- fifth transition state in the aqueous cleavage of the Si-O bond of Si(OH)F2-OSi(OH)3 (a cluster model of SiO2) by two HF, 3 further explicit waters, etchant at 1 mol/L, its parts already together, associative path; at this point: Si-O breaks: ωB97M-V/SMD//B3LYP-D4 Si-O Wiberg bond order (bond to the leaving group) 0.04, intrinsic atomic orbital charge on the central Si 2.06 e, intrinsic atomic orbital charge on the leaving O -0.91 e
- intermediate formed during Si–O scission of Si(OSiH3)F2-OSiH3 (SiO2 model cluster) by OH⁻ in water, no further explicit waters, etchant at 1 mol/L, associative path; at this point: adduct: ωB97M-V/SMD//B3LYP-D4 Si-O Wiberg bond order (bond to the leaving group) 0.66, intrinsic atomic orbital charge on the central Si 1.94 e, intrinsic atomic orbital charge on the leaving O -1.03 e
- second intermediate in the aqueous cleavage of the Si-O bond of Si(OH)3-OH by HF2⁻, 4 further explicit waters, etchant at 1 mol/L, associative path; at this point: adduct: ωB97M-V/SMD//B3LYP-D4 Si-O Wiberg bond order (bond to the leaving group) 0.40, intrinsic atomic orbital charge on the central Si 1.92 e, intrinsic atomic orbital charge on the leaving O -0.73 e, Si-F Wiberg bond order (new bond) 0.50
- second transition state in the aqueous cleavage of the Si-O bond of Si(CH3)(OH)2-OSiH3 (a cluster model of a low-k organosilicate) by F⁻, no further explicit waters, etchant at 1 mol/L, associative path; at this point: Si-O breaks: ωB97M-V/SMD//B3LYP-D4 Si-O Wiberg bond order (bond to the leaving group) 0.16, intrinsic atomic orbital charge on the central Si 1.87 e, intrinsic atomic orbital charge on the leaving O -1.12 e
- the intermediate in the aqueous cleavage of the Si-O bond of Si(CH3)2F-OSiH3 (a cluster model of a low-k organosilicate) by water (helped by H3PO4), 3 further explicit waters, etchant at 1 mol/L, associative path; at this point: adduct: ωB97M-V/SMD//B3LYP-D4 Si-O Wiberg bond order (bond to the leaving group) 0.66, intrinsic atomic orbital charge on the central Si 1.71 e, intrinsic atomic orbital charge on the leaving O -0.98 e
- third transition state in the aqueous cleavage of the Si-O bond of Si(OH)2F-OH by water (helped by H3PO4), 3 further explicit waters, etchant at 1 mol/L, associative path; at this point: H transfer: ωB97M-V/SMD//B3LYP-D4 Si-O Wiberg bond order (bond to the leaving group) 0.49, intrinsic atomic orbital charge on the central Si 1.92 e, intrinsic atomic orbital charge on the leaving O -0.80 e
- first reaction intermediate formed when HF breaks the Si-O bond of SiF3-OSiH3 (a model cluster for SiO2) in water, 6 further explicit waters, etchant at 1 mol/L, associative path; at this point: adduct: ωB97M-V/SMD//B3LYP-D4 Si-O Wiberg bond order (bond to the leaving group) 0.68, intrinsic atomic orbital charge on the central Si 2.04 e, intrinsic atomic orbital charge on the leaving O -1.02 e
- intermediate in the aqueous cleavage of the Si-O bond of Si(CH3)(OH)2-OSiH3 (a cluster model of a low-k organosilicate) by F⁻, 6 further explicit waters, etchant at 1 mol/L, associative path; at this point: adduct: ωB97M-V/SMD//B3LYP-D4 Si-O Wiberg bond order (bond to the leaving group) 0.50, intrinsic atomic orbital charge on the central Si 1.80 e, intrinsic atomic orbital charge on the leaving O -1.03 e, Si-F Wiberg bond order (new bond) 0.43
- first intermediate in the aqueous cleavage of the Si-O bond of Si(C(CH3)3)(OH)2-OSiH3 (a cluster model of a low-k film or a silane's monolayer) by HF, 3 further explicit waters, etchant at 1 mol/L, associative path; at this point: adduct: ωB97M-V/SMD//B3LYP-D4 Si-O Wiberg bond order (bond to the leaving group) 0.48, intrinsic atomic orbital charge on the central Si 1.79 e, intrinsic atomic orbital charge on the leaving O -0.98 e, Si-F Wiberg bond order (new bond) 0.46
- second transition state in the aqueous cleavage of the Si-O bond of Si(CH2OH)(OH)2-OSiH3 (a cluster model of a low-k film or a silane's monolayer) by water (helped by H3PO4), 3 further explicit waters, etchant at 1 mol/L, associative path; at this point: Si-O breaks and H transfer: ωB97M-V/SMD//B3LYP-D4 Si-O Wiberg bond order (bond to the leaving group) 0.41, intrinsic atomic orbital charge on the central Si 1.75 e, intrinsic atomic orbital charge on the leaving O -0.93 e
- SiF3-OSi(OH)3 cluster model of SiO2 at the second transition state of silicon–oxygen bond scission by OH⁻ in aqueous medium, 4 further explicit waters, etchant at 1 mol/L, associative path; at this point: 2 H transfers: ωB97M-V/SMD//B3LYP-D4 Si-O Wiberg bond order (bond to the leaving group) 0.70, intrinsic atomic orbital charge on the central Si 2.02 e, intrinsic atomic orbital charge on the leaving O -1.04 e
- third transition state in the aqueous cleavage of the Si-O bond of SiF3-OHf(OH)3 (a cluster model of a silicate of Hf) by HF, 3 further explicit waters, etchant at 1 mol/L, associative path; at this point: Si-O forms: ωB97M-V/SMD//B3LYP-D4 Si-O Wiberg bond order (bond to the leaving group) 0.59, intrinsic atomic orbital charge on the central Si 2.05 e, intrinsic atomic orbital charge on the leaving O -0.83 e, Si-O Wiberg bond order (forming bond) 0.06
- intermediate IM1 of aqueous-phase Si–N cleavage by H3PO4 in the Si3N4 model cluster Si(NHSiH3)F2-NHSiH3, 3 further explicit waters, etchant at 1 mol/L, associative path; at this point: adduct: ωB97M-V/SMD//B3LYP-D4 Si-O Wiberg bond order (new bond) 0.37
- second intermediate in the aqueous cleavage of the Si-O bond of SiF3-OAl(OH)2(H2O) (a cluster model of a silicate of Al) by water (helped by H3PO4), 3 further explicit waters, etchant at 1 mol/L, associative path; at this point: adduct: ωB97M-V/SMD//B3LYP-D4 Si-O Wiberg bond order (bond to the leaving group) 0.48, intrinsic atomic orbital charge on the central Si 1.95 e, intrinsic atomic orbital charge on the leaving O -0.86 e
- first transition state in the aqueous cleavage of the Si-O bond of Si(CH3)2(OH)-OSiH3 (a cluster model of a low-k organosilicate) by water (helped by NH3), 3 further explicit waters, etchant at 1 mol/L, associative path; at this point: Si-O forms and H transfer: ωB97M-V/SMD//B3LYP-D4 Si-O Wiberg bond order (bond to the leaving group) 0.53, intrinsic atomic orbital charge on the central Si 1.65 e, intrinsic atomic orbital charge on the leaving O -1.01 e, Si-O Wiberg bond order (forming bond) 0.34
- second intermediate in the aqueous cleavage of the Si-O bond of SiF3-OH by water (helped by H3PO4), 3 further explicit waters, etchant at 1 mol/L, associative path; at this point: adduct: ωB97M-V/SMD//B3LYP-D4 Si-O Wiberg bond order (bond to the leaving group) 0.67, intrinsic atomic orbital charge on the central Si 2.02 e, intrinsic atomic orbital charge on the leaving O -0.86 e